Computed values

hydroxyl-covered monoclinic HfO2(-111) with OH densities of 2.3 nm⁻² (terminal) and 2.3 nm⁻² (bridging), surface O atom (bonded to H and Hf, and to Ru of the adsorbate; 0.1 Å above the adsorbate-free surface's top heavy atom) beside the adsorbed product of the step Ru(dmbd)(CO)3 → Ru(dmbd)(CO)2* + CO (dmbd = 2,3-dimethylbutadiene), areal coverage of 0.76 per square nanometer by HSE06 ΔSCF on r2SCAN+rVV10 geometries (remark: its lab check passed, but had no case like this; the product may have lower forms) → O 1s BE (vs. E_vac of the adsorbate-free surface, one-point calibration to experiment) 536.29 eV, E_B(O 1s) − E_B(substrate O 1s) 1.10 eV
baddeleyite (ZrO2), Sr substituting for Zr (Sr_Zr), charge -1, spin 1/2, about C1 symmetry, nucleus: Zr with 7 O at 2.03 to 2.32 Å, 3.92 Å from the atom with the most spin by PBEsol on HSE06 geometries (remark: this charge is never the stable one; the isotropic part lacks core polarization) → b(⁹¹Zr) (axial hf coupling, A∥ = a + 2b) -4.47 MHz